Crystal, Symmetry, Functional, Adsorption energy E_ads of CO calculated with the HSE06 hybrid functional [eV]
ThOSe (001), #129, the study of adsorption in HSE06 (starting from r2SCAN+rVV10's structures), -0.43
Pt2I3Cl (100), #4, the study of adsorption in HSE06 (starting from r2SCAN's structures), -0.01